Calculated properties

Within PBE, the (010) surface of orthorhombic CaCl2 (Pnnm) (13.0 Å film) is found to have an ionization potential of 7.86 eV.

Within r2SCAN, the (10-10) As2 In6 P3 Sb1 surface (P31m) (19.5 Å film) is found to have an ionization potential of 5.00 eV.

The (001) surface of HfSiO4 (P21/c) (10.0 Å film) was studied in PBE, where its ionization potential equals 5.85 eV.

Within r2SCAN, the (101) tetragonal thallium monoselenide surface (5.4 Å film) is found to have an ionization potential of 5.61 eV.